hybrid DFT (HSE06) predicts that a substitutional cobalt impurity at the aluminum site in Al7 B1 N8 in Cm, monoclinic (an ordered alloy, on the 4b site with 4 N neighbours at a mean 1.90 Å) (remark: less sure for a partly filled d or f shell; the host's gap may be too narrow; this method missed its lab check) has a transition level above valence band (+3/+2) of 0.46 eV, a transition level below conduction band (+3/+2) of 4.59 eV, a transition level above valence band (+2/0) of 1.01 eV, a transition level below conduction band (+2/0) of 4.03 eV, a transition level above valence band (0/-1) of 1.94 eV and a transition level below conduction band (0/-1) of 3.10 eV.

HSE06 on r2SCAN geometries predicts that InGaZnO4 (R3m) with Sb on 25% of the Ga sites (3.1×10²¹ cm⁻³) (crystal with Ga and Zn in separate layers, periodic array of neutral dopants, at the undoped r2SCAN lattice, site symmetry m, no spin-orbit coupling) (remark: not checked against measurements) has a calculated band gap of the undoped host of 2.996 eV.

HSE06 ΔSCF on r2SCAN+rVV10 geometries gives an Al atom (bonded to 3 C, and to O of the surface) of intact adsorbed AlMe3 on amorphous Si<sub>2</sub>N<sub>2</sub>O with surface densities of 1.7 NH<sub>2</sub>, 3.4 OH and 3.4 NH per nm² (coverage 0.85 per nm²) (remark: not checked against measurements; one small patch, and a learned potential made the glass; the surface is metastable, as it has a lower form) a core-level Al 2p3/2 binding-energy shift (relative to Al bonded to 3 C in gaseous AlMe3) of -2.19 eV.

HSE06 on r2SCAN geometries gives a Ga atom (bonded to 4 O; 3.15 Å from the defect) at interstitial H (charge -1; as H on metal; nearest metals Zn at 1.6 Å, Ga at 1.9 Å, Ga at 3.0 Å, Ga at 3.1 Å and Ga at 3.2 Å) in amorphous multicomponent oxide with In, Ga and Zn cations in a mole ratio of 1:2:1 (remark: such values missed their lab check; a learned potential made the glass; usually not the lowest form at this charge) a quadrupole coupling C_Q of ⁷¹Ga of 23.5 MHz.

DFT (r2SCAN) predicts that vacancy-mediated migration of scandium in ruthenium aluminide in Pm-3m, cubic (starting from Sc on Ru's site and a vacancy of Ru, whose lowest pair has Sc moved to Al's site) (remark: not checked against measurements; an upper bound; activation energies built on it missed their lab check) has a migration barrier (in all three dimensions) of 2.18 eV and a top of the highest hop in which the guest moves (above the lowest guest-vacancy pair) of 1.65 eV.

hybrid DFT (HSE06) predicts that the Si vacancy near the interface of an Al<sub>2</sub>O<sub>3</sub> layer on 4H-SiC(0001) (1.4 Å into the 4H-SiC from interface 2, the C face, (000-1), of 4H-SiC against Al2O3, at a site bonded to 4 C) (remark: one site in one model; the defect moves or rebonds away from this site) has a net spin moment (charge state 0) of 0.00 μB and a shortest distance across the vacancy, C-C (charge state 0) of 1.57 Å.

CCSD(T)//ωB97X-D3(BJ) gives the gas-phase reaction e + Zr(GeH<sub>3</sub>)Cl<sub>3</sub> → Zr(GeH<sub>3</sub>)Cl<sub>2</sub> + Cl⁺ + 2e (remark: not checked against measurements) a thermochemical threshold energy at 0 K of 18.01 eV.

rev-vdW-DF2 predicts that the band of the bend of OH bonded to Si (mixed with the Si-O stretch of OH bonded to Si; the lower in wavenumber of 2 such; one mode per cell) at the reacting site before the step Hf-O-H* + AlMe3 → Hf-O-AlMe2* + CH4 (earlier: HfCl4 binds at O-H and loses Cl as HCl, then H2O replaces the grafted group's Cl with OH, releasing HCl (three times)) on α-cristobalite SiO<sub>2</sub>(101) surface with 4.9 single silanol groups per nm² (1.6 nm² cell) (remark: such values missed their lab check in r2SCAN+rVV10) has a harmonic wavenumber of 977 cm-1.

RPBE on r2SCAN geometries predicts that a substitutional iridium impurity at the tantalum site in N5 Ta4 in I4/m, tetragonal (remark: not checked against measurements) has a solution energy (against bulk Ir and bulk Ta) of 5.16 eV.

DD-RSH-CAM gives a substitutional cerium impurity at the aluminum site in ordered In<sub>0.125</sub>Al<sub>0.875</sub>N in Cm, monoclinic (an ordered alloy, on the 2a site with 4 N neighbours at a mean 1.91 Å) (remark: not checked against measurements) a zero phonon line (hole capture at charge 0) of 2.85 eV, a relaxation energy (hole capture at charge 0) of 0.88 eV, a mean phonon energy (hole capture at charge 0) of 79 meV, a lower bound on the Huang Rhys factor (hole capture at charge 0) of 11.2, a classical barrier to nonradiative capture (hole capture at charge 0) of 1.10 eV and an emission peak if radiative (hole capture at charge 0) of 1.97 eV.

G0W0@ωB97X-D3(BJ)//ωB97X-D3(BJ) predicts that gaseous BMe2(dmp) (name: (3-dimethylaminopropyl)dimethylborane) has a binding energy of occupied level 13 (counted from the highest, with levels of like energy grouped) of 14.9 eV, a binding energy of occupied level 14 (counted from the highest, with levels of like energy grouped) of 15.5 eV, a binding energy of occupied level 15 (counted from the highest, with levels of like energy grouped) of 16.3 eV, a binding energy of occupied level 16 (counted from the highest, with levels of like energy grouped) of 17.0 eV, a binding energy of occupied level 17 (counted from the highest, with levels of like energy grouped) of 17.5 eV and a binding energy of occupied level 18 (counted from the highest, with levels of like energy grouped) of 19.0 eV.

r2SCAN on HSE06 geometries predicts that the nitrogen–sulfur complex (N<sub>Si</sub>–S<sub>Si</sub>) in diamond cubic silicon (charge 0, spin 1/2, about C3v symmetry, nucleus: Si with 4 Si at 2.35 to 2.41 Å, 5.92 Å from the atom with the most spin, mean of 6 alike) (remark: the cell is far too small for this state; sensitive to the k-mesh; rough, as it's sensitive to the k-mesh; the isotropic part lacks core polarization) has an isotropic ²⁹Si hyperfine coupling a of -13.5 MHz and an axial ²⁹Si hyperfine coupling b (A∥ = a + 2b) of -0.56 MHz.